Calculated properties

With DFT (LDA), we obtain for ScTiVIr2 (I-4m2) a density of states within about 0.4 eV of the Fermi energy of 0.798 states/eV per atom.
Calculations on GaCo2Ge(110) surface (Fm-3m, no. 225) (4.0 Å slab) with DFT-PBEsol (remark: doubtful) yield a net magnetization of 0.08 μB/atom.
With PBE0, we obtain for V2BiAlO8 (P-1, no. 2) a theoretical bandgap energy of 3.85 eV.
Calculations on C substituting for N (6-fold site) in NbCa3N3 (Cmcm, no. 63) (on 1 of 12 sublattice sites) with DFT (LDA) (remark: doubtful) yield a net magnetic moment of the simulation cell (spin only) of 0.332 μB and a highest spin magnetic moment among all atomic sites of 0.131 μB.
Calculations on ordered CdS0.2Te0.8(010) surface (Cm, no. 8) (4.5 Å slab) with N12 (remark: doubtful: it includes the strain energy of another functional's geometry) yield a surface formation energy of 0.13 J/m^2.
With LDA+U, we obtain for Li substituting for Si in CuSiO3 (Pmma, no. 51) (25% Li doping) (remark: not the ground state; doubtful: the moment doesn't fit the electron count, so bands are partly filled on this k-mesh) a net magnetic moment of the simulation cell (spin only) of 3.166 μB and a highest spin magnetic moment among all atomic sites of 0.516 μB.
Calculations on the (110) surface of Ti3W2Zn (P4/mmm) (6.7 Å film) with PET-OMat-S (machine-learned potential) yield a surface formation energy of 2.06 J/m^2.
With BEEF-vdW, we obtain for La4Bi2AsN2 (C2/m) (remark: doubtful: it includes the strain energy of another functional's geometry) a formation energy per atom of -1.18 eV atom⁻¹.
Calculations on Al9Ir2Ca (P6/mmm, no. 191) with MACE-MPA-0 (machine-learned potential) yield a K0 of 91 GPa.
With HISS, we obtain for a neutral N vacancy in Sc3GaN (Pm-3m) (35-atom cell) a density of states within about 0.4 eV of the Fermi energy of 0.506 states/eV per atom.
Calculations on neutral O at an interstitial site in GaBa6Sb2 (P31m, no. 157) (calculated in a cell of 27 atoms) with r²SCAN-L yield a density of states within about 0.4 eV of the Fermi energy of 0.737 states/eV per atom.
Calculations on Pd2La2O5 (P42/m, no. 84) with DFT-HSE06 yield a lattice constant a of 6.696 angstrom, a c of 5.605 angstrom, a volumetric mass density of 7.543 g cm⁻³, a mean nearest-neighbor separation of 2.134 angstrom and a minimum nearest-neighbour distance of 2.019 angstrom. In experiments on Pd2La2O5 (P42/m), a = 6.686, c = 5.616 Å (powder) and the density is 7.555 g/cm³ (powder, X-ray).